First-principles data

RbKS3 (Cmc21) by MACE-MPA-0+D3(BJ) (machine-learned potential) → volume 28.6 Å3/atom
Ge3Sb2S3Te3 (Cm) by PET-MAD-S 1.6 (machine-learned potential) → volume 28.6 Å3/atom
Sn2Ge2TeS5 (P21) by rVV10 → volume 27.4 Å3/atom
GeSi3 (C2) by PET-OMat-S (machine-learned potential) → volume 19.1 Å3/atom
Al4Sb3P (P-43m) by PBE → volume 27.6 Å3/atom
Na2Li2TaNb3O12 (R3) by MACE-MPA-0 (machine-learned potential) → volume 11.9 Å3/atom
GaAlAs2 (P3m1) by PBEsol → volume 23.0 Å3/atom
HfTi3N2 (Amm2) by PBEsol → volume 12.8 Å3/atom
Sn4As3P (Pm-3m) by PBEsol → volume 22.8 Å3/atom
Zr3NbC4 (R-3m) by SevenNet-0 (machine-learned potential) → volume 12.7 Å3/atom
MgLa6Pb (P1) by PET-OMat-S (machine-learned potential) → volume 34.1 Å3/atom
ScSbSe2Te (R3m) by PBE+D3(BJ) → volume 26.1 Å3/atom
Zn5S4Te (I-4m2) by AM05 (remark: doubtful: the pseudopotential, basis or grid may have caused an error) → volume 21.8 Å3/atom
InSe (R3m) by optB88-vdW → volume 30.8 Å3/atom
LaY3Se4 (Pm-3m) by r2SCAN → volume 25.1 Å3/atom
Ba2CaPbO (P4/mmm) by PBE+D3(BJ) → volume 30.4 Å3/atom